{"compound": "monoclinic strontium europium molybdenum oxide Sr2EuMoO6", "space_group": "P21/c", "method": "DFT (r2SCAN)", "electronic density of states at the Fermi level N(EF) [per eV per atom]": 0.31}
{"compound": "tetragonal CoNiPt2Ti2Zn2", "space_group": "P-4m2", "method": "DFT (r2SCAN)", "E_f [eV/atom]": -0.64}
{"compound": "NaSb(CO3)(SO4)", "space_group": "P21", "method": "DFT (r2SCAN)", "absolute value of eQV_zz/h at the antimony nucleus [MHz]": 536, "highest Sb NQR frequency [MHz]": 157, "electric field gradient Vzz at C [×10²¹ V/m²]": 2.55, "EFG asymmetry parameter η at the C site": 0.87, "electric field gradient Vzz at S [×10²¹ V/m²]": -2.67, "EFG asymmetry parameter η at the S site": 0.32}
{"compound": "Ti2TaPt", "space_group": "P42/mmc", "method": "DFT (r2SCAN)", "magnetic moment per atom [Bohr magnetons per atom]": 0.00}